## UO3 [P212121]
DFT-r2SCAN results
isochoric specific heat at 298 K: 0.276 J/(g K)

## trigonal V2O2(CN2) [P-3m1, #164]
DFT-r2SCAN results
isochoric specific heat at 298 K: 0.671 J/(g K)

## hexagonal Tb3WO6(BO3) [P63, #173]
DFT-r2SCAN results
isochoric specific heat at 298 K: 0.309 J/(g K)

## trigonal lithium strontium orthosilicate [P3121, #152]
DFT-r2SCAN results
isochoric specific heat at 298 K: 0.718 J/(g K)

## tetragonal GdZnAsO [P4/nmm, #129]
DFT-r2SCAN results
isochoric specific heat at 298 K: 0.287 J/(g K)

## AlVO4 [C2/m]
DFT-r2SCAN results
isochoric specific heat at 298 K: 0.715 J/(g K)

## K2CaZrSe4 [P2/m]
r²SCAN+rVV10 results
isochoric specific heat at 298 K: 0.364 J/(g K)

## monoclinic In2Se5 [Cc, #9]
r²SCAN+rVV10 results
isochoric specific heat at 298 K: 0.268 J/(g K)

## Y2Ag2Te3Se [Cm]
r²SCAN+rVV10 results
isochoric specific heat at 298 K: 0.227 J/(g K)

## trigonal lutetium oxysulphide [P-3m1, #164]
DFT-r2SCAN results
isochoric specific heat at 298 K: 0.253 J/(g K)

## cubic sodium chlorate
DFT-r2SCAN results
isochoric specific heat at 298 K: 0.863 J/(g K)

## rhombohedral CsCeS2 [R-3m, #166]
r²SCAN+rVV10 results
isochoric specific heat at 298 K: 0.282 J/(g K)

## triclinic Mg2MnNbO6 [P1, #1]
r²SCAN+U results
isochoric specific heat at 298 K: 0.638 J/(g K)

## ZnBeSe2 [P3m1]
DFT-r2SCAN results
isochoric specific heat at 298 K: 0.380 J/(g K)

## cubic Cs2Pb2O3 [I213, #199]
r²SCAN+rVV10 results
isochoric specific heat at 298 K: 0.219 J/(g K)

## tetragonal HfSnO4 [I-4m2, #119]
DFT-r2SCAN results
isochoric specific heat at 298 K: 0.312 J/(g K)

## rhombohedral Rb6CaI8 [R-3, #148]
r²SCAN+rVV10 results
isochoric specific heat at 298 K: 0.236 J/(g K)

## monoclinic GeSb4S7 [P21/m, #11]
r²SCAN+rVV10 results
isochoric specific heat at 298 K: 0.356 J/(g K)

## CsBeAsO4 [Pna21]
DFT-r2SCAN results
isochoric specific heat at 298 K: 0.438 J/(g K)

## orthorhombic SiSeS [Cmmm, #65]
r²SCAN+rVV10 results
isochoric specific heat at 298 K: 0.455 J/(g K)

## rhombohedral VMoF6 [R-3, #148]
r²SCAN+U results
isochoric specific heat at 298 K: 0.629 J/(g K)

## tetragonal NaLi3GeO4 [I41/a, #88]
DFT-r2SCAN results
isochoric specific heat at 298 K: 0.917 J/(g K)

## orthorhombic ordered Mg0.5Zn0.5S [Pmc21, #26]
DFT-r2SCAN results
isochoric specific heat at 298 K: 0.576 J/(g K)

## Ga7S10 [R32]
DFT-r2SCAN results
isochoric specific heat at 298 K: 0.466 J/(g K)